With SevenNet-0 (machine-learned potential), we obtain for the (10$\bar{1}$1) facet of hcp rhodium [P6$_3$/mmc, no. 194] (10.4 Å thin film) a surface energy of 1.76 J/m2. With PBEsol, we obtain for the (0 0 1) facet of C54 titanium disilicide (10.6 Å thin film) a surface energy of 2.12 J/m2. With SevenNet-0 (machine-learned potential), we obtain for the (0 1 0) facet of orthorhombic TiVO$_4$ [Cmmm, no. 65] (13.2 Å thin film) a surface energy of 0.36 J/m2. With r2SCAN, we obtain for the (0 0 1) facet of NaCl-type thorium mononitride (10.2 Å thin film) a surface energy of 1.22 J/m2. With WC, we obtain for the (1 1 0) facet of cubic ordered NiGa$_{0.5}$Al$_{0.5}$ [Fm$\bar{3}$m, no. 225] (6.1 Å thin film) (remark: doubtful: it includes the strain energy of another functional's geometry) a surface energy of 1.68 J/m2. Calculations on the (11$\bar{2}$0) facet of trigonal In$_2$AlAs$_3$ [P3m1, no. 156] (6.4 Å thin film) with PBE yield a surface energy of 0.53 J/m2. Calculations on the (0001) facet of rhombohedral GaInO$_3$ [R$\bar{3}$, no. 148] (9.4 Å thin film) with PBE+D4 (remark: doubtful: it includes the strain energy of another functional's geometry) yield a surface energy of 1.42 J/m2. Calculations on the (11$\bar{2}$0) facet of trigonal In$_2$GaAs$_3$ [P3m1, no. 156] (6.3 Å thin film) with SevenNet-l3i5 (machine-learned potential) yield a surface energy of 0.45 J/m2. Calculations on the (110) surface of rock-salt ZnO [Fm-3m] (6.1 Å film) with PBE+D3 (remark: doubtful: it includes the strain energy of another functional's geometry) yield a surface energy of 1.69 J/m2. Calculations on the (10$\bar{1}$0) facet of rhombohedral NaLaTe$_2$ [R$\bar{3}$m, no. 166] (7.9 Å thin film) with vdW-DF-C09 (remark: doubtful: it includes the strain energy of another functional's geometry) yield a surface energy of 0.88 J/m2. With SevenNet-l3i5 (machine-learned potential), we obtain for the (0 1 0) facet of monoclinic GST [Cm, no. 8] (12.0 Å thin film) a surface energy of 0.06 J/m2. Calculations on the (1 0 0) facet of tetragonal CdZn$_2$S$_3$ [I$\bar{4}$m2, no. 119] (7.9 Å thin film) with PBE yield a surface energy of 0.37 J/m2. With LDA, we obtain for the (1 1 0) facet of tetragonal YScInN$_3$ [I4mm, no. 107] (4.7 Å thin film) (remark: doubtful: it includes the strain energy of another functional's geometry) a surface energy of 1.18 J/m2. With PBEsol, we obtain for the (1 0 0) facet of tetragonal YRh$_2$Ge$_2$ [I4/mmm, no. 139] (8.2 Å thin film) a surface energy of 1.82 J/m2. With PBE, we obtain for the (0 1 0) facet of monoclinic Fe$_2$PtNi [C2/m, no. 12] (8.0 Å thin film) a surface energy of 2.03 J/m2. With LAK, we obtain for the (11$\bar{2}$0) facet of rhombohedral ordered AlAs$_{0.5}$Sb$_{0.5}$ [R3m, no. 160] (8.5 Å thin film) (remark: doubtful: it includes the strain energy of another functional's geometry) a surface energy of 0.68 J/m2.